Simulation summary

* IrRh3 in Pmmm, (110) surface, 6.6 Å film: HSEsol+SOC theoretical VBM–CBM gap 0.00 eV